transition-state theory on r²SCAN+rVV10 run on amorphous SiO2 with 4.1 Si-CH3 per nm², tricarbonyl(trimethylenemethane)ruthenium adsorbed, 1.45 nm² cell (remark: not checked against measurements; one patch of a glass that a learned potential made; the slab may have a lower form) finished: Arrhenius activation energy of molecular desorption at 250 °C = 0.43 eV, log10 of the desorption prefactor of the molecularly adsorbed species in s⁻¹ at 250 °C = 16.8, log10 of the molecular desorption rate constant in s⁻¹ at 150 °C = 11.7, log10 of the molecular desorption rate constant in s⁻¹ at 250 °C = 12.7
RPBE run on W₅Si₃ (pentatungsten trisilicide) (space group No. 140), W self-interstitial (remark: the same calculation in r2SCAN missed its lab check on diffusion in compounds; its lowest form is W on Si's site plus Si interstitial; a lower path may exist) finished: E_m in the basal plane = 1.96 eV, Q⊥c (formation plus migration), stoichiometric crystal at 300 °C = 6.67 eV, basal-plane migration barrier relative to the lowest metastable state on the path = 1.71 eV, transition-state energy for basal-plane migration, referenced to the unreconstructed defect = 1.19 eV, migration energy along the c axis = 2.22 eV, activation energy for diffusion along c (formation + migration), stoichiometric crystal at 300 °C = 6.93 eV
B2GP-PLYP-D3(BJ)//ωB97X-D3(BJ) run on gaseous Zr(NH2), name: amidozirconium (remark: a ground state's spin is unsure; spin-contaminated) finished: quartet–doublet electronic energy gap (E_Q − E_D) = 0.27 eV
r²SCAN-D4//ωB97X-D3(BJ) run on dissociative electron ionization of gaseous SnCl₃(NiPr₂) to a weakly bound SnCl₂(NiPr₂)⁺ complex plus Cl and 2e⁻ (remark: not checked against measurements) finished: thermochemical onset at 0 K = 8.98 eV